Sr₅Pt₂Sn (space group I4/mcm) was studied in r2SCAN, where its Drude plasma frequency equals 1.78 eV, its root mean square (RMS) electron velocity on the Fermi surface equals 2.85 ×10⁵ m/s, its product of electrical resistivity ρ and carrier mean free path λ equals 46.7 ×10⁻¹⁶ Ω m², its minimum unscreened plasma frequency equals 1.75 eV, its largest intraband plasma frequency equals 1.80 eV and its resistivity scaling figure of merit ρλ for the best axis equals 46.5 ×10⁻¹⁶ Ω m².
RuTa3S6 (space group P6322) was studied in r2SCAN, where its reflectance at 450 nm equals 34 %, its reflectance at 550 nm equals 35 %, its reflectance at 633 nm equals 35 % and its reflectance at 650 nm equals 36 %.